KTlTeCl6 [P-31c] by r²SCAN+rVV10 => electrons per atom (filled shells, K 3p) 6.0, band centre from the valence band top (filled shells, K 3p) -12.34 eV, electrons per atom (filled shells, Tl 6s) 2.0, band centre from the valence band top (filled shells, Tl 6s) -3.46 eV, electrons per atom (filled shells, Tl 6p) 0.7, electrons per atom (filled shells, Te 5s) 2.0
Sc$_{2}$AsTe [R3m] by r2SCAN => electrons per atom (filled shells, Sc 3d) 1.9, band centre from the Fermi level (filled shells, Sc 3d) -2.61 eV, electrons per atom (filled shells, As 4s) 1.6, band centre from the Fermi level (filled shells, As 4s) -11.35 eV, electrons per atom (filled shells, As 4p) 4.1, band centre from the Fermi level (filled shells, As 4p) -3.30 eV
ScCoGa [P-62m] by r2SCAN => electrons per atom (filled shells, Sc 3d) 1.9, band centre from the Fermi level (filled shells, Sc 3d) -1.90 eV, electrons per atom (filled shells, Co 3d) 7.9, band centre from the Fermi level (filled shells, Co 3d) -1.75 eV, electrons per atom (filled shells, Ga 4s) 1.2, band centre from the Fermi level (filled shells, Ga 4s) -6.66 eV
Ac$_{4}$IrBr$_{5}$ [Immm] by r²SCAN+rVV10 => electrons per atom (filled shells, Ac 6d) 1.9, band centre from the Fermi level (filled shells, Ac 6d) -2.95 eV, electrons per atom (filled shells, Ac 5f) 0.3, band centre from the Fermi level (filled shells, Ac 5f) -3.59 eV, electrons per atom (filled shells, Ir 5d) 7.8, band centre from the Fermi level (filled shells, Ir 5d) -2.67 eV